Zn$_{2}$Rb$_{2}$Cs$_{4}$O$_{5}$ (Cm); r²SCAN; minimum zinc–oxygen bond distance d$_{min}$: 1.88 Å; minimum rubidium–oxygen bond distance d$_{min}$: 2.82 Å; minimum cesium–oxygen bond distance d$_{min}$: 2.85 Å